Simulation summary

Calculations on La$_{6}$As$_{3}$TeSe$_{2}$ (C2/m) with r2SCAN+rVV10 yield an elastic constant (C46) of -10.8 GPa. With DFT-r2SCAN, we obtain for intermetallic Hf$_{4}$IrAg (P4/mmm) an elastic constant (C11) of 208 GPa, an elastic constant (C12) of 116 GPa, an elastic constant (C13) of 117 GPa, an elastic constant (C33) of 174 GPa, an elastic constant (C44) of 84.0 GPa and an elastic constant (C66) of 66.1 GPa. Calculations on intermetallic MnIr$_{4}$Ga$_{3}$ (Pmmm) with DFT-r2SCAN yield an elastic constant (C44) of 72.7 GPa, an elastic constant (C55) of 111 GPa and an elastic constant (C66) of 115 GPa. Calculations on La$_{2}$Sc$_{2}$Si$_{2}$N (I4/mmm) with DFT-r2SCAN yield an elastic constant (C11) of 184 GPa, an elastic constant (C12) of 60.1 GPa, an elastic constant (C13) of 34.1 GPa, an elastic constant (C33) of 146 GPa, an elastic constant (C44) of 42.1 GPa and an elastic constant (C66) of 92.1 GPa.